DFT results

With DFT-HSE06, we obtain for H_i near SiO2/4H-SiC on the polar (0001) and (0001̄) faces (model 3) (d = 5.0 Å into a-SiO2, interface 1 (4H-SiC Si face, (0001)), 1O bonded at charge +1, 1Si bonded at charge -1) (remark: one site in one model; this method missed its lab check) an effective Hubbard correlation energy U of the defect at charge 0 of -1.16 eV.